Compound; Symmetry; Case; Functional; Remark; Largest spin moment on one atom [μB]
delafossite YCuO2; R-3m; Rh substituting for Cu, 14.3% Rh; vdW-DF-cx; doubtful: differences from other cells or methods may come from unequal k-meshes, smearings or other settings; 1.491